compound & symmetry & case & theory & remark & result \\
\hline
TaTi2O6 & P-31m & (11-20) surface, 5.0 Å film & HSE12s & - & theoretical electronic band gap 1.60 eV \\
Zr6VSb2 & P-62m & - & MACE-MPA-0 (machine-learned potential) & - & bulk elastic modulus 104 GPa \\
Ti$_3$GaC & P4/mbm & (1 0 1) surface plane, 11.8 Å film & HISS & doubtful: it includes the strain energy of another functional's geometry & surface energy γ 2.67 J/m^2 \\
MnFeNi6 & P4/mmm & neutral Ni vacancy (next to 4 Mn and 8 Ni), 32-atom cell & PBEsol+DMFT & - & largest lasting magnetic moment of any d shell in the paramagnetic regime 3.548 μB; maximum short-time (τ = 0) d-shell moment 3.706 μB \\
HfZr$_2$S$_3$Se$_3$ & Cm & sheet, 1 layer & rev-vdW-DF2 & - & m$_h$* (harmonic average over directions) 0.203 mₑ \\
BaZnSn$_2$ & Cmcm & (0 0 1) surface plane, 4.7 Å film & DFT-PBEsol & - & surface energy γ 0.67 J/m^2 \\
V3Ga2C & P4132 & Al substituting for Ga, 1 in 8 & DFT (LDA) & - & theoretical E$_{LUMO}$ − E$_{HOMO}$ 0.000 eV \\
TaTiSi & P4/mbm & - & r2SCAN+SOC & - & average volume per atom 15.7 Å³/atom \\
V3C2 & P4/mbm & - & LAK & - & ΔE$_f$ -0.41 eV per atom \\
Nb4ZnSnC2 & P-6m2 & - & N12 & - & D(E) averaged from about 0.2 eV below to about 0.2 eV above E$_F$ 0.513 states/eV per atom \\
Mo$_2$Ir$_5$Pt & Amm2 & - & PBEsol+DMFT & - & largest lasting magnetic moment of any d shell in the paramagnetic regime 0.101 μB; maximum short-time (τ = 0) d-shell moment 1.764 μB; quasi-particle mass in units of the bare band mass 1.039 \\
BaRhIn2 & Cmcm & (001) surface, 12.0 Å film & PET-OMAD-S (machine-learned potential) & - & surface energy γ 0.83 J/m^2 \\
Ba$_2$BiSb$_3$ & C2/m & - & DFT-PBEsol & - & Debye temperature Θ$_D$ from the average sound velocity 115.1 K \\
CeRuAsO & P4/nmm & (1 0 1) surface plane, 7.2 Å film & DFT-PBEsol & - & workfunction 2.94 eV \\
Sc$_2$Zr$_3$Co$_2$ & P$\bar{1}$ & - & mBEEF & - & D(E) averaged from about 0.4 eV below to about 0.4 eV above E$_F$ 1.105 states/eV per atom \\
K$_2$CdSnS$_4$ & I$\bar{4}$2m & (0 0 1) surface plane, 13.4 Å film & DFT (r2SCAN) & - & conduction band minimum below the vacuum level 5.51 eV \\
MgCu2-type LaCo$_2$ & - & - & MACE-MPA-0 (machine-learned potential) & - & highest phonon frequency at q = 0 for the cell used in the calculation 165.7 cm^-1 \\
ScF3 & Pm-3m & - & B1WC & - & theoretical largest gap near E$_F$ 8.295 eV; theoretical E$_{LUMO}$ − E$_{HOMO}$ 8.295 eV \\
BaNi2Ga2 & I4/mmm & neutral Ni vacancy, 25-atom cell & DFT-PBEsol & - & D(E) averaged from about 0.4 eV below to about 0.4 eV above E$_F$ 0.665 states/eV per atom \\
TaWGe$_2$Si$_2$ & P4/mmm & (1 1 0) surface plane, 9.3 Å film & hybrid DFT (HSE06) & - & D(E) averaged from about 0.2 eV below to about 0.2 eV above E$_F$ 0.477 states/eV per atom \\
YSeF & Pnma & neutral Se-site vacancy, 24-atom cell & HSEsol & - & theoretical largest gap near E$_F$ 1.913 eV; theoretical E$_{LUMO}$ − E$_{HOMO}$ 0.712 eV \\
RuB & P$\bar{6}$m2 & vanadium atom occupying a Ru lattice site, 1 in 18 & DFT-PBEsol & - & energy of substitution 0.66 eV \\
Rh$_2$Ir$_3$Pt$_3$ & C222 & - & hybrid DFT (HSE06) & - & v$_L$ (polycrystal) 5.207 km/s; transverse wave speed c$_T$ in a polycrystalline solid 2.824 km/s; Debye temperature Θ$_D$ from the average sound velocity 387.0 K \\
Pt2S3Se & - & Cl substituting for S (site 3 of 3) in a sheet, 1 in 18 & DFT-PBEsol & doubtful & workfunction 4.91 eV \\
CsTmS$_2$ & R$\bar{3}$m & (11$\bar{2}$0) surface plane, 4.0 Å film & hybrid DFT (HSE06) & - & theoretical electronic band gap 3.50 eV \\
W$_4$Mo$_3$ & C2/m & (1 1 0) surface plane, 8.6 Å film & DFT (r2SCAN) & - & surface energy γ 3.64 J/m^2 \\
Cs2MgI4 & I4/mmm & (100) surface, 5.8 Å film & HSE03 & - & theoretical electronic band gap 3.70 eV \\
Ba$_2$Al$_3$ & P$\bar{1}$ & Hg atom occupying an Al lattice site (site 1 of 2), 1 in 18 & r2SCAN+SOC & - & D(E) averaged from about 0.4 eV below to about 0.4 eV above E$_F$ 0.548 states/eV per atom \\
Zr$_4$Sn$_2$CN & P$\bar{3}$m1 & - & DFT (r2SCAN) & - & average volume per atom 17.7 Å³/atom \\
Ta$_9$Re$_2$Si$_{16}$ & C2 & middle pair & hybrid DFT (HSE06) & - & D(E) averaged from about 0.4 eV below to about 0.4 eV above E$_F$ 0.290 states/eV per atom \\
TiTaFeCo & F$\bar{4}$3m & - & vdW-DF2 & - & magnetization M 0.45 μB per atom \\
TiV$_2$C$_2$ & Immm & (0 1 0) surface plane, 6.0 Å film & DFT-PBEsol & - & workfunction 4.10 eV \\